Calculated properties

At the r²SCAN level, the intrinsic stacking fault on (1 1 1) with displacement vector 1/6[1 1 -2] in fcc Rh shows an excess volume per unit interface area of 0.01 Å and a d$_{min}$(Rh-Rh) of 2.68 Å. At the r²SCAN level, the asymmetric 78.6° tilt grain boundary about [110], (0 0 1)/(-7 7 2) in CsCl-type RuAl shows an excess volume per unit interface area of 0.39 Å, a d$_{min}$(Al-Al) of 2.58 Å, a minimum Al–Ru separation of 2.36 Å and a d$_{min}$(Ru-Ru) of 2.47 Å. According to r²SCAN, the (-1 3 -2)/(-1 0 1) asymmetric boundary (θ = 82°) in the C54 phase of TiSi$_2$ (with a the shortest axis and c the longest) (remark: a lower structure may exist) has an excess volume per unit interface area of 0.04 Å, a d$_{min}$(Si-Si) of 2.42 Å, a minimum Si–Ti separation of 2.44 Å and a d$_{min}$(Ti-Ti) of 2.93 Å. At the r²SCAN level, the asymmetric 52.2° grain boundary (3 -4 0)/(2 -11 10) (Σ75) in fcc Al shows an excess volume per unit interface area of 0.34 Å and a d$_{min}$(Al-Al) of 2.57 Å.